First-principles data

- RuSbU [P-62m, No. 189]: r2SCAN meta-GGA (remark: the magnetic order is undecided) magnetic moment per atom 0.75 μB per atom
- Mn2Ga3 [P4/m]: r2SCAN meta-GGA magnetic moment per atom 0.00 μB per atom
- Cr5S8 [C2/m]: r²SCAN+rVV10 (remark: the magnetic order is undecided) magnetic moment per atom 0.62 μB per atom
- C5Y4 [Pbam, No. 55]: r²SCAN+rVV10 magnetic moment per atom 0.00 μB per atom
- CaNb4O10 [P1, No. 1]: r2SCAN meta-GGA magnetic moment per atom 0.00 μB per atom
- O6Sn3W [R3, No. 146]: r2SCAN meta-GGA magnetic moment per atom 0.00 μB per atom
- Mg3In2Se6 [R3]: r2SCAN meta-GGA magnetic moment per atom 0.00 μB per atom
- B6Mn5 [Cmmm, No. 65]: r2SCAN meta-GGA magnetic moment per atom 1.03 μB per atom